First-principles data

| Crystal | Space group | Case | Functional | Remark | Result |
|---|---|---|---|---|---|
| cobalt monoboride (CoB) | P6̄m2, #187 | on the lattice of RuB | SCAN | - | N(E) within ~0.2 eV of EF 0.487 states/eV per atom; Fermi-surface average of vF 4.632 10⁵ m/s; spin polarization around the Fermi energy -18.82 %; largest on-site spin moment 1.181 μ_B |
| NbV₂Si₆ | C222, #21 | - | PBEsol | - | volume per atom 13.2 Å^3/atom |
| Pt₆Cu₂Zn | Fmmm, #69 | - | r2SCAN+rVV10 | - | N(E) within ~0.2 eV of EF 0.830 states/eV per atom |
| BaSr4Mg4 | I4/mmm | - | PBEsol | - | wavenumber of the lowest-lying optical phonon at the Brillouin zone centre (negative if imaginary) 27.57 1/cm |
| AgC2N3 | Pnma | -2.4% biaxial strain in the (100) plane | r2SCAN+rVV10 | - | calculated minimum direct band gap 3.880 eV |
| CoAg₂Cu | P4/mmm, #123 | on the lattice of CoPt2Cu | LDA | - | magnetic moment per atom 0.40 μB per atom |
| Ti₃Ir₃Ge₂Si | P6̄2m, #189 | - | r2SCAN-L | doubtful: the average over energy may be far from the value at the Fermi level itself, and can even change the other way | N(E) within ~0.2 eV of EF 0.727 states/eV per atom |
| TaTi2W3Al2 | C2 | - | PBEsol | - | N(E) within ~0.2 eV of EF 1.114 states/eV per atom |
| C₂H₈CdN₂O₄Te₂ | P2₁/c, #14 | at 8 GPa | HLE16 | - | calculated minimum direct band gap 2.447 eV |
| InNi₄ | Immm, #71 | spins alternating (010) planes | r2SCAN | - | N(E) within ~0.4 eV of EF 1.347 states/eV per atom; largest on-site spin moment 0.146 μ_B; E − E(FM start) 40.74 meV per Ni atom |
| LiTcO4 | Cmcm | - | BLYP | - | CBM effective mass 2.26 m0 |
| Sr₃Bi₂O₈ | R3̄m, #166 | on the lattice of Sr3V2O8 | PBE0 | - | calculated energy gap 3.73 eV |
| Zr₂Ti₂CrN₅ | Cm, #8 | spins parallel | r2SCAN | - | volume per atom 10.4 Å^3/atom |
| Hg4ZnSe4Te | Imm2 | +2% biaxial strain in the (001) plane, other dimensions held | GAM | - | energy difference ΔE with respect to the unstrained lattice 4.944 meV/atom; mean in-plane normal stress in the tension-positive convention 1.322 GPa |
| Mo₆Al₇ | R3̄m, #166 | +2% uniaxial strain along [0001] | r2SCAN | - | N(E) within ~0.4 eV of EF 0.550 states/eV per atom; energy difference ΔE with respect to the unstrained lattice 5.977 meV/atom; uniaxial stress (+ tensile, − compressive) 6.485 GPa |
| AuAg₈ | I4/mmm, #139 | +1% biaxial strain in the (001) plane | EAM (force field) | - | volume per atom 17.1 Å^3/atom |